DFT (PBEsol) predicts that Ba₂CdWO₆ [Fm-3m] (on the lattice of Ba2CoWO6) has a nearest-neighbor distance averaged over all atoms of 2.100 Å and a ⟨d⟩ from the Cd site to its 6 NNs of 2.133 Å. DFT-LDA gives RbGaCuN2 [P-4m2] (+3% uniaxial strain along [001], other dimensions held) a nearest-neighbor distance averaged over all atoms of 2.197 Å, a min. Ga–1NN distance of 1.999 Å and a longest Ga bond length in the first coordination shell of 1.999 Å. DFT (PBE) predicts that PbMn₃V₄O₁₂ [Im-3] (on the lattice of CaMn3V4O12) has a nearest-neighbor distance averaged over all atoms of 1.998 Å and a ⟨d⟩ from the Pb site to its 12 NNs of 2.684 Å. DFT (PBEsol) gives VNb₂TaO₈ [Pm] (+6.75% shear strain between [010] and [100]) a nearest-neighbor distance averaged over all atoms of 1.964 Å, a min. V–1NN distance of 1.947 Å and a longest V bond length in the first coordination shell of 2.048 Å. DFT (PBEsol) gives Li₈WO₆ [R-3] (+3% biaxial strain in the (0001) plane, other dimensions held) a nearest-neighbor distance averaged over all atoms of 1.969 Å, a min. Li–1NN distance of 1.927 Å and a longest Li bond length in the first coordination shell of 2.589 Å. DFT (PBE) predicts that LuGaGe [P-6m2] (on the lattice of NdGaGe) has a nearest-neighbor distance averaged over all atoms of 2.735 Å and a ⟨d⟩ from the Lu site to its 12 NNs of 3.285 Å. DFT (PBEsol) predicts that SrRuO₃ [Imma] (+1.5% shear strain between [010] and [100]) has a nearest-neighbor distance averaged over all atoms of 2.072 Å, a min. Sr–1NN distance of 2.451 Å and a longest Sr bond length in the first coordination shell of 2.612 Å. DFT (PBE) predicts that V₂WC₃ [I4/mmm] (on the lattice of Ta2WC3) has a nearest-neighbor distance averaged over all atoms of 2.144 Å and a ⟨d⟩ from the V site to its 6 NNs of 2.222 Å. DFT (PBE) gives Li₂MgSb [P4/mmm] (on the lattice of Li2MgBi) a nearest-neighbor distance averaged over all atoms of 3.108 Å and a ⟨d⟩ from the Sb site to its 12 NNs of 3.108 Å. DFT (PBEsol) predicts that monoclinic InGaO₃ [C2/m] (-1.5% uniaxial strain along [010], other dimensions held) has a nearest-neighbor distance averaged over all atoms of 1.896 Å, a min. Ga–1NN distance of 1.825 Å and a longest Ga bond length in the first coordination shell of 1.867 Å. DFT (PBE) gives ordered Sn₀.₁₂₅Si₀.₈₇₅C [P3m1] (+4.5% shear strain between [11-20] and [0001]) a nearest-neighbor distance averaged over all atoms of 1.905 Å, a min. C–1NN distance of 1.856 Å and a longest C bond length in the first coordination shell of 2.063 Å. DFT (PBEsol) predicts that a sheet of W3S5Te (+1.5% biaxial strain in its plane) has a nearest-neighbor distance averaged over all atoms of 2.438 Å, a thickness t measured between outermost atomic centres of 3.516 Å, a min. W–1NN distance of 2.396 Å and a longest W bond length in the first coordination shell of 2.713 Å.